Simulation summary

[HLE17] rubidium cesium sulfide RbCsS (F-43m) (remark: doubtful): hole conductivity effective mass (directional harmonic mean) = 3.035 m_0